DFT results

With r²SCAN+rVV10, we obtain for Dy-doped polar orthorhombic ZrO$_2$ (Pca2₁) with Dy on 18.8% of cation sites and charge-compensating vacancies on 4.69% of O sites (0 GPa, Zr$_{26}$Dy$_6$O$_{61}$ quasirandom supercell, single configuration) (remark: the polar phase is strongly distorted; a more distorted form of the stress-free polar phase is lower) an effective coordination number of Dy of 6.5, an average bond length of Dy of 2.288 Å, an effective coordination number of Zr of 6.5, an average bond length of Zr of 2.143 Å, an effective coordination number of O of 3.4 and an average bond length of O of 2.162 Å.
With r²SCAN+rVV10, we obtain for anatase TiO2 with 2 Dy for Ti and 1 O vacancy in 16 formula units (lowest arrangement found, stress-free, space group P1) (remark: not checked against measurements; the anatase cell is probably only metastable) an effective coordination number of Dy of 5.7, a maximum deviation of dysprosium from its ideal crystallographic position of 0.09 Å and a maximum deviation of oxygen from its ideal crystallographic position of 0.58 Å.
With r²SCAN+rVV10, we obtain for polar orthorhombic (Pca21) HfO2 with Dy on 12.5% of the cation sites and compensating vacancies on 3.12% of the O sites (stress-free, one quasi-random Hf28Dy4O62 cell) an effective coordination number of Dy of 6.8, an average bond length of Dy of 2.296 Å, an effective coordination number of Hf of 6.5, an average bond length of Hf of 2.124 Å, an effective coordination number of O of 3.4 and an average bond length of O of 2.137 Å.